We ran HSEsol on orthorhombic Bi2WO6 [Pca21] and found that its calculated minimum vertical gap between the valence and conduction bands is 3.25 eV.